{"compound": "CaLa2Al", "space_group": "P4/mmm", "method": "r2SCAN", "position of the highest-frequency peak in the aluminum NQR spectrum [MHz]": 2.04}